Calculated properties

According to r2SCAN+rVV10, trigonal Te (space group P3121) has a bulk modulus of 25 GPa. In the lab, Te (P3121) shows a bulk modulus of 23 GPa (298 K, isothermal).
At the r2SCAN level, GaMgGdO4 (space group Pnma) shows a bulk modulus of 176 GPa.
According to r2SCAN+rVV10, ordered YSe0.8S0.2 (space group R-3m) has a bulk modulus of 89 GPa.
At the r2SCAN+U level, NbMnMg30O32 (space group P4/mmm) shows a bulk modulus of 167 GPa.